| Crystal | Symmetry | System | Method | Remark | Result |
|---|---|---|---|---|---|
| Y$_6$FeSb$_2$ | P-62m | - | PBEsol+DMFT | - | largest lasting moment of a d shell in the paramagnet 0.485 μB; largest instantaneous moment of a d shell 1.922 μB |
| Ti$_3$RhCo$_4$Ir$_4$ | P2/m | - | r2SCAN+rVV10 | - | density of states within about 0.4 eV of the Fermi level 0.719 states/eV per atom; spin polarisation near the Fermi level -33.79 %; largest spin moment on one atom 1.801 μB; energy of mixing from Ti3RhCo8 and Ti3RhIr8 in the P2/m structure 0.940 meV/atom |
| Pb$_7$S$_5$SeTe | Imm2 | neutral point defect $\mathrm{Vac_{S}}$ (site 3 of 5), relative to the pure elements, supercell of 28 atoms | r2SCAN+SOC | doubtful: it includes the strain energy of another functional's geometry | formation energy 1.9 eV |
| AuCu3-type YPd$_3$ | - | (111) face, 11.7 Å thick film | hybrid DFT (HSE06) | - | density of states within about 0.2 eV of the Fermi level 0.264 states/eV per atom |
| InGa4P5 | R3m | (11-20) surface, 3.9 Å film | DFT-LDA | - | ionization potential 5.8 eV |
| La4SnSe3 | I4/mmm | (100) surface, 12.3 Å film | DFT (r2SCAN) | - | mean distance to the nearest neighbour 3.036 Å; distance between the film's outermost nuclei 9.856 Å; shortest distance between two atoms 2.939 Å |
| Y$_2$RhPd | Fm-3m | (110) face, 7.3 Å thick film | r2SCAN+SOC | doubtful | density of states within about 0.2 eV of the Fermi level 0.709 states/eV per atom |
| InGeTe | R-3m | - | MACE-MPA-0+D3(BJ) (machine-learned potential) | without LO-TO splitting | highest zone-center phonon 244 cm-1 |
| NbTi5C6 | P2/m | neutral Nb-on-Ti antisite (site 2 of 3), 24-atom cell | DFT (r2SCAN) | - | density of states within about 0.4 eV of the Fermi level 0.233 states/eV per atom |
| TiCoNi$_2$Si$_2$ | P2$_1$/m | neutral point defect $\mathrm{Vac_{Ni}}$ (4-fold site), 24 atoms/cell | PBEsol+DMFT | - | largest lasting moment of a d shell in the paramagnet 0.204 μB; largest instantaneous moment of a d shell 1.629 μB |
| CdI2-type NiO$_2$ | - | - | r2SCAN+D3(BJ) | - | lattice constant a 2.780 Å; lattice constant c 4.354 Å |
| ordered AlTe$_{0.5}$Se$_{0.5}$ | - | nanosheet | revTPSS | - | electron affinity 3.3 eV |
| ordered Cd$_{0.6}$Hg$_{0.4}$Se$_{0.2}$Te$_{0.8}$ | Imm2 | (100) face, 6.8 Å thick film | hybrid DFT (HSE06) | - | calculated band gap 1.7 eV |
| TaCoNi$_2$ | I-4m2 | - | SevenNet-l3i5 (machine-learned potential) | without LO-TO splitting | highest zone-center phonon 233 cm-1 |
| LaNiO$_6$At | P312 | neutral point defect $\mathrm{F_{i}}$, relative to the pure elements, supercell of 27 atoms | hybrid DFT (HSE06) | doubtful: it includes the strain energy of another functional's geometry | formation energy -1.4 eV |
| TiTa | P4/nmm | (001) face, 12.9 Å thick film | vdW-DF3-opt1 | - | work function 3.5 eV |
| Ga$_6$AlP$_5$As$_2$ | Cm | neutral point defect $\mathrm{Vac_{As}}$ (site 1 of 2), 42 atoms/cell | DFT (PBEsol) | - | calculated widest gap near the Fermi level 0.842 eV; calculated gap between filled and empty levels 0.000 eV |
| Cd4ZnSe5 | R3m | - | DFT (r2SCAN) | - | formation energy -0.8 eV/atom |
| Ba$_2$MgAsSb | Cmc2$_1$ | (100) face, 7.1 Å thick film | DFT (r2SCAN) | - | ionization potential 3.5 eV |
| InPS$_3$Se | P1 | point defect $\mathrm{Tl_{In}}$, Tl doping level: 16.7% | DFT-LDA | - | calculated widest gap near the Fermi level 1.512 eV; calculated gap between filled and empty levels 1.512 eV |
| Zr3Pd2Zn | P4mm | Au substituting for Pd (13-fold site), 1 in 8 | r2SCAN+SOC | doubtful: it includes the strain energy of another functional's geometry | substitution energy 0.2 eV |
| ordered Zr$_{0.5}$Ti$_{2.5}$GaC | Amm2 | - | DFT (r2SCAN) | - | volume 15 Å³/atom |
| ordered Mg$_{0.5}$Cd$_{0.5}$Te | R3m | (11-20) face, 11.4 Å thick film | mBEEF | - | electron affinity 3.7 eV |
| Mn3Fe | I4/mmm | (100) surface, 8.7 Å film | DFT (PBEsol) | doubtful | density of states within about 0.2 eV of the Fermi level 1.238 states/eV per atom; spin polarisation near the Fermi level -8.06 %; largest spin moment on one atom 2.841 μB |
| Mg$_3$BN$_3$ | P6$_3$/mmc | point defect $\mathrm{Cr_{Mg}}$ (4-fold site), site fraction 1/18 | DFT (r2SCAN) | - | net spin moment of the cell 4 μB |
| Sc$_4$CP$_2$ | Pbam | (010) face, 10.3 Å thick film | vdW-DF3-opt2 | - | calculated band gap 0.0 eV |
| Y$_2$GeCl$_2$ | P-3m1 | - | DFT-LDA | doubtful: it includes the strain energy of another functional's geometry | formation energy -1.8 eV/atom |
| HgIn$_2$Se$_2$Te$_2$ | C2 | point defect $\mathrm{Pb_{In}}$ (site 1 of 2), site fraction 1/10 | r2SCAN+rVV10 | doubtful | net spin moment of the cell 0.500 μB; largest spin moment on one atom 0.079 μB |
| Fe$_{11}$Si$_5$ | Pm-3m | point defect $\mathrm{In_{Fe}}$ (next to 3 Fe and 5 Si), In doping level: 9.09% | DFT-LDA | - | density of states within about 0.4 eV of the Fermi level 0.892 states/eV per atom; spin polarisation near the Fermi level -6.59 %; net spin moment of the cell 14.85 μB; largest spin moment on one atom 2.494 μB |
| Zr$_6$FeSi$_2$ | P31m | neutral point defect $\mathrm{Vac_{Zr}}$ (14-fold site), 27 atoms/cell | DFT-LDA | - | density of states within about 0.4 eV of the Fermi level 1.010 states/eV per atom |
| SrCuP | P-6m2 | - | DFT (PBEsol) | - | elastic Debye temperature 379.0 K |
| SiC$_2$N$_4$ | Pn-3m | point defect $\mathrm{W_{Si}}$, site fraction 1/8 | DFT (PBEsol) | - | calculated widest gap near the Fermi level 2.082 eV; calculated gap between filled and empty levels 0.616 eV |